DD-PBE0 on HSE06 geometries gives a substitutional Ni impurity at the B site in c-BN (charge +1, spin 1, about Cs symmetry, nucleus: B with 4 N at 1.55 to 1.56 Å, 2.63 Å from the atom with the most spin, mean of 3 alike) an a_iso(¹¹B) of 3.31 MHz, a ¹¹B anisotropic hyperfine constant b (A∥ = a + 2b) of 0.96 MHz, a ¹¹B quadrupolar coupling constant CQ of 0.49 MHz and a spin density integrated over the atom's Voronoi cell of 0.005 electrons.
harmonic transition-state theory on r²SCAN+rVV10//rev-vdW-DF2 predicts that the step in which adsorbed RhCl(CO)2 and adsorbed Si react to give adsorbed Rh(CO)2 and adsorbed SiCl on Rh(111) (remark: the same calculation in rev-vdW-DF2 missed its lab check on barriers; a ligand is bound by another atom than usual; the slab's lower magnetic state isn't used) has a log10(k_rev/s⁻¹) at 300 °C, per site at unit coverages of 5.1.
PBEsol on r²SCAN geometries gives an extra Rh atom in amorphous TiO2 (mean over cells' lowest sites) (remark: not checked against measurements; a learned potential made the glass) a (3+/+) transition level above the valence band of 1.68 eV.
ωB97X-D3(BJ) gives the homogeneous gas reaction in which WH3Cl2 and BH3 swap ligands to yield WH4Cl and BH2Cl a r(W–Cl) of the reacting bond in the first reactant of 2.24 angstrom, a first-reactant Mayer bond order for the W–Cl bond that undergoes reaction of 1.19, a Hirshfeld atomic charge on tungsten in reactant 1 of 0.41 e, a d(B–H) of the reacting bond in the second reactant of 1.20 angstrom, a MBO of the reacting B–H bond in reactant 2 of 0.98 and a Hirshfeld partial charge on the B atom of the second reactant of 0.18 e.
rev-vdW-DF2 gives an ordered monolayer of the phosphonic acid C6H7O3P (R-PO(OH)2 → RPO3H* + ½ H2, R = phenyl) on unmodified tantalum (110) (remark: not checked against measurements; a small difference, which magnifies errors; at one density or more, a proton has passed between the heads, so the equation gives their average form; at one density or more, a ring has leant over, and binds through its carbons) a ΔE per added molecule (4.35 → 5.21 molecules/nm², ΔE < 0 favorable) of -0.1 eV.
r2SCAN gives substitutional nitrogen (N_O) with additional fluorine near the a-Al2O3/a-InGaZnO4 heterointerface (6.5 Å deep in a-InGaZnO4, measured from interface 1) (remark: one site in one model; includes a wider rearrangement of the stack; an unsure charge correction; its depth differs with its charge; not checked against measurements) a binding energy of F relative to interstitial F at 6.3 Å into the amorphous InGaZnO4, positive for bound, EF at the a-InGaZnO4 VBM of 1.68 eV.
r²SCAN+rVV10 predicts that wurtzite Al0.75Sc0.25N with 4.17% of the anions replaced by P (zero stress, single Al36Sc12P2N46 SQS, homogeneous polarization switching via the nonpolar h-BN-like phase) (remark: this method missed its lab check; real films switch at far lower fields) has a theoretical intrinsic coercivity from the steepest slope of the polarization-reversal path, forward of 22.3 MV/cm and an intrinsic coercive field from the maximum slope of the switching path, backward of 19.6 MV/cm.
rev-vdW-DF2 gives cleavage of chlorine from surface-bound AlH3Cl, with AlH3 and Cl both staying adsorbed, on Ni2Al3(10-11) terminated by aluminum (remark: this method puts whole depositions too far uphill) a ΔE_rxn (species adsorbed separately) of -0.22 eV.
BEEF-vdW on rescaled rev-vdW-DF2 geometries predicts that inward hopping of S at the Si termination of C54-TiSi2(111) (axes a < b < c, 1.5 S atoms/nm², from its most stable site up to 2.15 Å deep to that 2.15 to 4.3 Å deep) (remark: not checked against measurements; the clean surface is partly reconstructed; a host atom moved far off its site; metastable, as a structure with a displaced host atom lies lower; the saddle leads to a state with a displaced host atom; not the effective barrier, as the route passes a lower minimum that would trap the atom) has a transition-state energy relative to the initial state, excluding zero-point energy of 2.19 eV.
r2SCAN gives Ar at the Σ7 (321)[-111] symmetric tilt grain boundary in bcc Mo (most stable interstitial site, one solute atom per 0.93 nm²) (remark: this method missed its lab check) a segregation energy from substitutional solution in bulk molybdenum (negative when the solute is bound) of -1.03 eV.
harmonic transition-state theory on optB88-vdW//rev-vdW-DF2 predicts that the HCHO* → HCO* + H* step on ruthenium(0001) carrying 1.9 preadsorbed 1,3-cyclohexadiene (chd) molecules per nm² (1.59 nm² cell, chd: 1,3-cyclohexadiene) (remark: the same calculation in rev-vdW-DF2 missed its lab check on clean surfaces' barriers) has a log10(kf/s⁻¹) at 200 °C of 13.0, a log10(kf/s⁻¹) at 300 °C of 13.0 and a log10(kf/s⁻¹) at 400 °C of 13.1.
HISS predicts that Ge on Si's site next to interstitial H in 4H-SiC (P63mc) (on the quasi-cubic site of Si, net spin 1 μB at charge 0 and 0 μB at charge -1) (remark: one charge is never the lowest (negative U); the pair isn't bound at some charges) has a mass-weighted structural difference ΔQ = (Σ mi ΔR_i²)^½ between charge states 0 and -1 of 1.15 amu^½ Å and a largest shift in atomic position between the relaxed 0 and -1 charge states of 0.20 angstrom.
transition-state theory with Eckart tunneling on PW6B95-D3(BJ)//ωB97X-D3(BJ) predicts that the gas-phase abstraction Mo((CH3)3CN)2(N(CH3)2)2 + CH3 → Mo((CH3)3CN)2(CH3NCH2)(N(CH3)2) + CH4 (remark: not checked against measurements) has a log₁₀ of the rate coefficient in cm³ molecule⁻¹ s⁻¹ at 100 °C in the high-pressure limit of -16.1, a log₁₀ of the rate coefficient in cm³ molecule⁻¹ s⁻¹ at 200 °C in the high-pressure limit of -15.6, a log₁₀ of the rate coefficient in cm³ molecule⁻¹ s⁻¹ at 300 °C in the high-pressure limit of -15.2 and a log₁₀ of the rate coefficient in cm³ molecule⁻¹ s⁻¹ at 400 °C in the high-pressure limit of -15.0.
r²SCAN+rVV10 gives orthorhombic ZrO2 (space group Pbca, antipolar) (coherent with the (011) plane of the polar phase at -1% biaxial strain, in its own most stable orientation) a mean qB(Zr) of 2.69 e and a mean qB(O) of -1.34 e.
transition-state theory on RPBE//r²SCAN+rVV10 gives the reaction Zn-O-H* + ZrCl4 → Zn-O-ZrCl3* + HCl (next cycle's ligand exchange; following O-H* + ZnMe2 → O-ZnMe* + CH4 and then O-ZnMe* + H2O → O-Zn(OH)* + CH4; the grafted Zn is bonded to one O and one OH of the surface) on α-cristobalite SiO2(101) with a single-silanol density of 4.9 nm⁻² (slab area 1.63 nm² per cell) (remark: r2SCAN+rVV10 missed its lab check on barriers) a log_10 k(100 °C) for barrier crossing by the adsorbed reactant (k in s⁻¹) of 4.0, a log_10 k(200 °C) for barrier crossing by the adsorbed reactant (k in s⁻¹) of 6.0, a log_10 k(300 °C) for barrier crossing by the adsorbed reactant (k in s⁻¹) of 7.2 and a log_10 k(400 °C) for barrier crossing by the adsorbed reactant (k in s⁻¹) of 8.2.
r²SCAN+rVV10 on rev-vdW-DF2 geometries predicts that an ordered monolayer of the carboxylic acid C7H5F9O2 (R-COOH → RCOO* + H*, R = 1H,1H,2H,2H-perfluorohexyl, H* on a surface anion) on clean (001) surface of monoclinic HfO2 (molecules packed at 3.79 per nm², 1 to a cell) (remark: not checked against measurements; the surface may rebuild to a lower form; includes a rearrangement of the surface) has an energy change per molecule on reaction of the gas with the uncoated surface (negative if energy is released) of -3.21 eV.